DFT results

r2SCAN+rVV10 predicts that Br-adsorbed Si(111) (θ = 11.7 Br/nm², clean starting surface: 2×2 with adatoms and rest atoms) (surface unit cell of 1.53 nm²) (remark: a rebuilt layer, which a real surface needn't reach; from a provisional projection; this coverage is unstable against its neighbours, or a lower structure was missed) has an average Br–Si ICOHP of added Br bonded to 1 Si of -6.23 eV and a mean bromine–silicon bond order (ICOBI) for added bromine bound to 1 Si of 0.91.